Computed values

S2Sn (#61), keeping the ZrS2 lattice by DFT-HSE06 => computed smallest direct gap 0.700 eV; vs observed: unstrained S2Sn (CdI2 type, P-3m1): smallest direct gap = 2.88 eV (single crystal, forbidden direct transitions, optical absorption)
HgILaO6 (#149) by HSE06+BSE (remark: doubtful) => binding energy of the lowest direct exciton 0.730 eV, refractive index at 589 nm with excitons 2.053